Crystal & Space group & Case & Functional & Electron work function [eV] \\
\hline
tetragonal Zr$_3$P & P4$_2$/n, no. 86 & (130) slab & r2SCAN & 3.43 \\